Computed values

| Compound | Symmetry | Theory | Real part ε_1 of the complex permittivity for 633 nm light | ε″(633 nm) |
|---|---|---|---|---|
| Mg₂Pd₂Sn | P4/mbm | r²SCAN | -18 | 15 |
| Pd₂CuZn₅ | I4/mmm | r²SCAN | -19 | 9.9 |
| Na₂GaAs₂ | C2/m | r²SCAN | 11 | 4.2 |
| Hf₂TaAu | P4/mmm | r²SCAN | -3.5 | 18 |
| TiMn2B2 | I4/mmm | r²SCAN | 9.8 | 26 |
| Hf₃Zr₃AlBi₂ | P6̄2m | r²SCAN | 4.6 | 25 |
| Ca3Mg7Pd4 | C2/m | r²SCAN | -16 | 8.4 |
| TiPt6In | P4/mmm | r²SCAN | 11 | 38 |
| Mg₅Ga | Cmmm | r²SCAN | -32 | 16 |
| ScHf₃Ga₁₂ | P4mm | r²SCAN | 5.7 | 40 |
| Pt₂Ga₅ | C2/c | r²SCAN | 1.9 | 33 |
| CaNiAl3 | I4mm | r²SCAN | -9.1 | 13 |
| Sc₃Ni₂Al | Fd3̄m | r²SCAN | -4.9 | 21 |
| TaNi2Te2S | P21/m | r²SCAN+rVV10 | 9.1 | 13 |
| Sc2Ag4In | R-3m | r²SCAN | -0.59 | 16 |
| Y2Sc3S7 | C2/m | r²SCAN | 5.4 | 0.69 |